Simulation summary

According to PBEsol+DMFT at 600 K with a fixed double counting, SrSm3Mn4O12 (space group Pm, monoclinic) (double counting: fixed, bands: pbesol, kelvin: 600) (remark: 4f levels left out) has a relative DMFT spectral weight of the magnetic ions at the poorer gap edge (taken as 0 for no gap or a gap set by a wide band) of 0.00 %. According to AFQMC on cohesion (with the RPA's size correction), rock-salt SrO (space group Fm-3m) has an atomisation energy per atom calculated with AFQMC of 5.22 eV atom⁻¹ and a fraction of the cohesive energy due to electron correlation of 36.2 %. As measured, it has a cohesive energy of 1002 kJ/mol (atomization energy of the solid, per formula unit).